DFT results

Q: What does ωB97M-V//ωB97X-D3(BJ) give for gaseous ZrPhCl3 (name: trichloro(phenyl)zirconium)?
A: The Zr 4d component of the MO hosting the attached electron after geometry relaxation of the anion is 71 %, the C 2p component of the MO hosting the attached electron after geometry relaxation of the anion is 9 %, the Cl 3p component of the MO hosting the attached electron after geometry relaxation of the anion is 9 %, the Zr 5s component of the MO hosting the attached electron after geometry relaxation of the anion is 4 %, the share of the attached electron's orbital in the relaxed anion not accounted for by the isolated atoms' occupied shells is 6 % and the excess-electron orbital RMS radius (optimised anion) is 1.9 Å.

Q: What does ωB97M-V//ωB97X-D3(BJ) give for gaseous ZrMeCl3 (name: trichloro(methyl)zirconium)?
A: The Zr 4d component of the MO hosting the attached electron after geometry relaxation of the anion is 74 %, the Cl 3p component of the MO hosting the attached electron after geometry relaxation of the anion is 9 %, the Zr 5s component of the MO hosting the attached electron after geometry relaxation of the anion is 9 %, the share of the attached electron's orbital in the relaxed anion not accounted for by the isolated atoms' occupied shells is 7 % and the excess-electron orbital RMS radius (optimised anion) is 1.6 Å.

Task: estimate the ωB97M-V//ωB97X-D3(BJ) result for gaseous ZrCl2(NMe2) (name: dichloro(dimethylamido)zirconium).
Answer: Zr 4d component of the MO hosting the attached electron after geometry relaxation of the anion 60 %, Zr 5s component of the MO hosting the attached electron after geometry relaxation of the anion 36 %, share of the attached electron's orbital in the relaxed anion not accounted for by the isolated atoms' occupied shells 4 % and excess-electron orbital RMS radius (optimised anion) 2.1 Å

Q: What does ωB97M-V//ωB97X-D3(BJ) give for gaseous ZrCl4(PMe3) (name: tetrachloro(trimethylphosphine)zirconium)?
A: The Zr 4d component of the MO hosting the attached electron after geometry relaxation of the anion is 72 %, the Cl 3p component of the MO hosting the attached electron after geometry relaxation of the anion is 16 %, the share of the attached electron's orbital in the relaxed anion not accounted for by the isolated atoms' occupied shells is 10 % and the excess-electron orbital RMS radius (optimised anion) is 1.7 Å.

Q: What does ωB97M-V//ωB97X-D3(BJ) give for gaseous ZrCpBr (name: bromo(cyclopentadienyl)zirconium) (remark: a ground state's spin is unsure)?
A: The Zr 4d component of the MO hosting the attached electron after geometry relaxation of the anion is 85 %, the C 2p component of the MO hosting the attached electron after geometry relaxation of the anion is 13 % and the excess-electron orbital RMS radius (optimised anion) is 1.7 Å.